With r2SCAN, we obtain for C2 Co1 Tb1(111) surface (Amm2) (outermost layer C, subsurface C and Tb) a work function Φ of 3.78 eV. With r2SCAN, we obtain for Ni1 O4 Zn2(110) surface (Imma) (outermost layer ZnNiO4, subsurface Zn) a work function Φ of 6.42 eV. With r2SCAN, we obtain for the (10-11) surface of MnNb3S6 (P6322) (ending in S over S, Nb, S and Mn) a work function Φ of 4.84 eV. Calculations on the (101) surface of TaIr (Pmma) (ending in Ir over Ta) with r2SCAN yield a work function Φ of 4.69 eV. Calculations on Al5 Mn3(001) surface (I4/mmm) (outermost layer MnAl, subsurface 2 Al) with r2SCAN yield a work function Φ of 4.29 eV. With r2SCAN, we obtain for the (110) surface of Sc2Ni2Sn (P4/mbm) (ending in half a plane of Sc over 2 Sn) a work function Φ of 4.06 eV. Calculations on the (100) surface of TaRu (P4/mmm) (ending in half a plane of Ru over Ta) with r2SCAN yield a work function Φ of 3.94 eV. Calculations on Ga3 Nb2 Pt1(10-10) surface (P63/mmc) (outermost layer Nb2Ga, subsurface 2 Ga) with r2SCAN yield a work function Φ of 4.12 eV.